When Sm$_{2}$C$_{2}$Te in C2/m, monoclinic is calculated with HSE06, the density is 7.11 g/cm³ and the energy above competing phases is -56 meV/atom.
We ran r²SCAN on Al$_{3}$Ta$_{5}$C in P6$_{3}$/mcm, hexagonal and found that its volume is 15 Å³ per atom.
We ran r²SCAN on Sc$_{5}$Ge$_{2}$(20$\bar{1}$) in C2/c, monoclinic (remark: on (20−1), next to Sc) and found that its barrier to splitting adsorbed NH3 in r2SCAN is 0.70 eV, its transition-state energy for splitting NH3 in r2SCAN is -0.613 eV and its energy of NH3's fragments side by side in r2SCAN is -2.98 eV.
We ran r2SCAN with the RPA's correction on a neutral Pd vacancy defect in full-Heusler Pd$_{2}$LiGe and found that its energy of a vacancy of Pd with the RPA's correction is 1.12 eV.
When CaGa2O4 in P21 is calculated with HSE06, the computed least direct gap is 4.79 eV.
We ran the study of adsorption in HSE06+D4 (starting from r2SCAN+rVV10's structures) on the (20-1) surface of Rb2Cu2ZrS4 in C2/m (remark: at this coverage) and found that its adsorption energy of H by HSE06+D4 is 1.11 eV.
When rock-salt vanadium carbide(100) in Fm$\bar{3}$m, cubic (slab: large) is calculated with the study of adsorption in HSE06 (starting from r2SCAN's structures), the adsorption energy of O by HSE06 is 0.715 eV.
We ran r²SCAN on GaZn$_{3}$Sr in I4mm, tetragonal and found that its computed band gap is 0.0 eV.
We ran r²SCAN on NbO(AsO4) in P4/n and found that its shear modulus is 54 GPa and its Young's modulus is 124 GPa.
We ran r²SCAN on BaSiP$_{2}$O$_{8}$ in C2/m, monoclinic and found that its electronic permittivity by r2SCAN is 2.75.
When R-niobium(V) oxide in C2/m, monoclinic is calculated with r²SCAN (remark: no self-trapped carrier was found), the electron self-trapping energy is 0.00 eV and the self-trapping energy of an electron on a metal or metalloid is 0.00 eV.
When W$_{7}$RuSi$_{16}$O$_{48}$ in C2, monoclinic is calculated with r2SCAN+U, the volume is 12 Å³ per atom.
When Hf$_{6}$N$_{5}$ in C2/m, monoclinic is calculated with r²SCAN, the elongation of the equilibrium shape is 1.02, the flatness of the equilibrium shape is 1.008, the share of the equilibrium shape on its main form of face is 66 %, the mean surface energy of the equilibrium shape is 1.66 J/m², the formation energy of a 5 nm particle is -1.546 eV per atom and the sphericity of the equilibrium shape is 0.82.
We ran r2SCAN+rVV10 on Cu$_{8}$Si in I4/mmm, tetragonal and found that its shear modulus is 56 GPa and its Young's modulus is 151 GPa.
When scheelite-type barium tungstate is calculated with r²SCAN, the electronic permittivity is 3.27, the lowest optical vibration at Γ is 62 cm⁻¹ and the highest vibration at Γ, with the longitudinal shift is 938 cm⁻¹.
When Ir$_{3}$Rh$_{2}$ in I4/mmm, tetragonal is calculated with r²SCAN, the shear modulus is 207 GPa and the Young's modulus is 516 GPa.
We ran r²SCAN on AlZnSr in C2/m, monoclinic and found that its computed band gap is 0.0 eV.
We ran B3LYP on Y$_{8}$V$_{7}$O$_{32}$P in I$\bar{4}$, tetragonal and found that its energy of formation is -3.3 eV per atom.
When Sn$_{4}$Zr$_{5}$ in P6$_{3}$/mcm, hexagonal is calculated with r2SCAN+rVV10, the net moment is 0.0 μB per atom.
When Rh$_{5}$Ta$_{2}$Ge in Pbam, orthorhombic is calculated with revTPSS, the net moment is 0.0 μB per atom.
When interstitial H in SnCdCu$_{2}$SeS$_{3}$ in Cm, monoclinic is calculated with the study of a defect (r2SCAN, against HSE06's band edges), the defect's formation energy in mid-gap, under the growth that favours it is 1.34 eV.
When α-arsenic selenide is calculated with DD-r2SCANH with spin-orbit coupling, the computed band gap is 2.2 eV. In experiments on it, the band gap is 1.8 eV.
When chalcopyrite SnBeAs$_{2}$ (temperature: 300, doping: 20) is calculated with scattering in proportion to the density of states in r2SCAN with spin-orbit coupling, the Seebeck coefficient with 10²⁰ electrons per cm³ at 300 K, with scattering in proportion to the density of states is -44 μV/K and the Seebeck coefficient with 10²⁰ holes per cm³ at 300 K, with scattering in proportion to the density of states is 47 μV/K.
When GaRhY$_{2}$ in P2$_{1}$/m, monoclinic is calculated with r2SCAN+rVV10, the energy of formation is -0.8 eV per atom.